First-principles data

Task: estimate the rVV10 result for SnGe2ZnO4 (space group No. 6).
Answer: bulk modulus B 28 GPa

Q: What does MACE-MPA-0 (machine-learned potential) give for MnFe2CoPt2 (space group No. 99) (remark: without LO-TO splitting)?
A: The maximum zone-center phonon frequency (no LO-TO splitting) is 230 cm-1.

Q: What does SCAN+rVV10 give for Z-phase TaCrN?
A: The cell volume per atom is 10.9 Å³/atom.

Task: estimate the WC result for MnNi4Ge6 (space group I-42m).
Answer: calculated electronic band gap 0.00 eV

Q: What does HSE06 give for a (001) film of Fe2Pd6Ag (about 8 Å thick (on the ordered crystal's own axes))?
A: The net spin moment is 0.98 μB/atom.

Task: estimate the r²SCAN result for the (11-20) surface of Pb2CdSTe2 (space group P-3m1) (13.0 Å film) (remark: doubtful: the cells may differ in a second way, such as a distortion that only some of them made, so their differences needn't come from the stated change).
Answer: electron affinity 3.86 eV

Q: What does LDA give for a Ca2Al3(100) slab (space group No. 43) (5.1 Å film) (remark: doubtful: it includes the strain energy of another functional's geometry)?
A: The surface energy per unit area is 0.97 J/m^2.

Q: What does PBEsol give for CuHg2BSe4 (space group C2)?
A: The cell volume per atom is 21.9 Å³/atom.

Task: estimate the WC result for ordered ScTiSi0.25Ge0.75 (space group No. 107).
Answer: electronic density of states near the Fermi level (within about 0.4 eV) 0.904 states/eV per atom

Task: estimate the HSE06 result for a NaHS(11-20) slab (space group No. 160) (15.5 Å film).
Answer: calculated electronic band gap 4.22 eV

Q: What does MS-PBEl give for FeCoAl2 (space group No. 123)?
A: The electronic density of states near the Fermi level (within about 0.4 eV) is 0.795 states/eV per atom, the spin polarization near the Fermi level is -4.94 % and the maximum spin magnetic moment on a single atom is 0.054 Bohr magnetons.

Task: estimate the r²SCAN result for the (001) surface of NiAuSn4 (space group P21/c) (9.9 Å film).
Answer: calculated electronic band gap 0.00 eV

Task: estimate the SCAN+rVV10 result for As substituting for Cu in Cu3N (space group Pm-3m) (1 in 24) (remark: doubtful: it includes the strain energy of another functional's geometry).
Answer: substitutional energy 2.31 eV

Q: What does r2SCAN+SOC give for CdSn4Se5 (space group No. 139)?
A: The formation energy from the elements is -0.44 eV/atom.

Task: estimate the v2-sregTM result for CaMg8Pd4 (space group No. 12).
Answer: electronic density of states near the Fermi level (within about 0.4 eV) 0.436 states/eV per atom

Q: What does HSE06 give for a Ti2RuB2(100) slab (space group No. 127) (5.8 Å film)?
A: The electronic density of states near the Fermi level (within about 0.2 eV) is 0.400 states/eV per atom.

Task: estimate the PET-OMAD-S (machine-learned potential) result for SrLa2Ag (space group P4mm) (remark: doubtful: it relaxed to a cell whose proportions differ from the given one's by over 8%).
Answer: frequency of the lowest Γ-point optical mode (negative values denote imaginary frequencies) 22.52 cm-1

Task: estimate the r²SCAN result for the point defect Sb_Ge (site 2 of 2) in Ge2Bi2Te5 (space group No. 160) (1 in 8) (remark: doubtful: it includes the strain energy of another functional's geometry).
Answer: substitutional energy 0.42 eV

Q: What does BEEF-vdW give for a CuIn(10-10) slab (space group No. 191) (6.1 Å film) (remark: doubtful)?
A: The electronic density of states near the Fermi level (within about 0.2 eV) is 0.449 states/eV per atom.

Task: estimate the HSE03 result for a sheet of HfTaSe (space group No. 129) (3 layers).
Answer: electronic density of states near the Fermi level (within about 0.2 eV) 0.495 states/eV per atom

Task: estimate the PBEsol result for the neutral point defect Cu_i in K4HClBr2 (space group No. 10) (32-atom cell).
Answer: total magnetization of the cell 1 Bohr magnetons and maximum spin magnetic moment on a single atom 0.100 Bohr magnetons

Q: What does HSE06 give for La2Mn2CGe2 (space group No. 12) (remark: doubtful: it includes the strain energy of another functional's geometry)?
A: The formation energy from the elements is 0.01 eV/atom.

Task: estimate the PBEsol result for a EuFe2Si2(101) slab (space group No. 139) (3.6 Å film).
Answer: surface energy per unit area 2.18 J/m^2

Task: estimate the HSE06 result for Sn substituting for Ge in Ni2Ge (space group P63/mmc) (1 in 12).
Answer: substitutional energy 0.50 eV

Q: What does r²SCAN give for the neutral point defect Hg_i in Ag2HgSe2 (space group No. 12) (35-atom cell, from the pure elements)?
A: The E_f is 0.85 eV.

Q: What does r²SCAN give for the neutral point defect V_Ba in BaTi5O11 (space group No. 14) (68-atom cell)?
A: The mean radial displacement of the defect's first coordination shell (positive outward) is 0.048 Å and the largest displacement of a host atom is 0.246 Å.

Task: estimate the HSE06+D3(BJ) result for the point defect Te_Se (site 2 of 2) in InGa5Se2S4 (space group No. 8) (1 in 6).
Answer: substitutional energy 0.74 eV

Task: estimate the PET-OMat-S (machine-learned potential) result for an inverse Heusler Fe2CoAl(110) slab (6.0 Å film).
Answer: surface energy per unit area 2.23 J/m^2

Q: What does HSE12 give for ZnGeAs2 (space group P-4m2)?
A: The electronic density of states near the Fermi level (within about 0.4 eV) is 0.012 states/eV per atom.

Task: estimate the r²SCAN result for the point defect Al_Ga (3-fold site) in MoGa3 (space group No. 136) (1 in 24).
Answer: lattice constant a 6.483 Å, unit-cell parameter c 7.374 Å, doped-site bond distance d_avg, averaged over the 3 nearest neighbours 2.664 Å and per-atom volume change ΔV/V0 -0.024 %

Q: What does HSE06 give for Nb3MoAl2C2 (space group No. 156)?
A: The electronic density of states near the Fermi level (within about 0.2 eV) is 0.308 states/eV per atom.

Q: What does SevenNet-0 (machine-learned potential) give for a neutral Al vacancy (site 1 of 4) in Rh2Ni5Al7 (space group P2/m) (28-atom cell, from the pure elements)?
A: The E_f is 1.86 eV.